Computed values

At the r2SCAN molecular dynamics level, one impact of a neutral 15 eV He atom on bare W(100) (incident along the normal, on a line that passes 0.70 Å from W at the top and 1.57 Å from W 1.5 Å below the top, slab at 0 K) (remark: not checked against measurements; one trajectory, not a mean) shows a kinetic energy of the reflected He of 14.39 eV, a share of its energy that the reflected He keeps of 95.9 %, an exit angle of the reflected He (from the normal) of 68 degrees and a scattering angle of the reflected He (from its incident direction) of 112 degrees. At the r2SCAN molecular dynamics level, one impact of a neutral 25 eV He atom on Si(100)-2×1 fully covered by H-Si-Si-H dimers (incident along the normal, on a line that passes 1.92 Å from Si 1.2 Å below the top and 0.14 Å from Si 2.5 Å below the top, slab at 0 K) (remark: not checked against measurements; the pseudopotentials make the closest collision's repulsion too low; one trajectory, not a mean) shows a kinetic energy of the reflected He of 15.49 eV, a share of its energy that the reflected He keeps of 62.0 %, an exit angle of the reflected He (from the normal) of 29 degrees and a scattering angle of the reflected He (from its incident direction) of 151 degrees.